Simulation summary

- (101) surface of α-cristobalite SiO₂ with 4.9 Q³ silanols/nm², band of the Mo-Cl stretch of Cl bonded to Mo (mixed with the Mo-S stretch of SH bonded to Mo; one mode per cell) at the reacting site after the step O-MoOCl3* + H2S → O-MoOCl2(SH)* + HCl (earlier: MoOCl4 binds at O-H and loses Cl as HCl), 1.6 nm² cell: rev-vdW-DF2 (remark: the product may have lower forms) mean length of the stretching bonds 2.344 Å